First-principles data

ωB97M-V/SMD//B3LYP-D4 run on the aqueous oxidation of the Ge-H bond of GeH2(SiH3)-H (a cluster model of SiGe) by H2O2 with F⁻, 3 further explicit waters, etchant at 1 mol/L, its parts already together, one-step oxidation (remark: this method missed its lab check; probably too high, as this functional overestimates saddles with a long O-O bond) finished: electronic energy of the transition state relative to the separated reactants (Ge-O forms, H-O forms, Ge-H breaks, O-O breaks and H transfer) = 135.7 kJ/mol
r2SCAN on HSE06 geometries run on HfSiO4 [I41/amd], P on Si's site next to Ti on Hf's site, charge -3, spin 1, about C1 symmetry, nucleus: P with 3 O at 1.56 to 1.60 Å and 1 Si at 2.33 Å, part of the defect, 2.88 Å from the atom with the most spin (remark: the isotropic part lacks core polarization) finished: A_iso(³¹P) = 2.52 MHz, ³¹P anisotropic hyperfine coupling constant b (A∥ = a + 2b) = 1.99 MHz